[r2SCAN+rVV10] OH-terminated α-cristobalite SiO2(101), 4.9 single SiOH/nm², reaction O-Co(iPr-amd)* + H2O + H2O → O-Co(OH)* + HiPr-amd + H2O (co-reactant's ligand exchange; following O-H* + Co(iPr-amd)2 → O-Co(iPr-amd)* + HiPr-amd; the grafted Co is bonded to one O and one OH of the surface; iPr-amd = N,N'-diisopropylacetamidinato), 1.63 nm² surface cell (remark: the reference surface isn't in its lowest form; the reference surface relaxed to a lower form): transition-state interatomic distance of the H–O bond made in the reaction = 1.28 angstrom, transition-state interatomic distance of the H–N bond made in the reaction = 1.25 angstrom, transition-state interatomic distance of the Co–O bond made in the reaction = 1.96 angstrom, R(O-H) in the transition-state geometry, shorter of the two bonds broken = 1.14 angstrom, TS bond length of the longer of the two O–H bonds that are cleaved = 1.25 angstrom, R(Co-N) in the transition-state geometry, shorter of the two bonds broken = 1.97 angstrom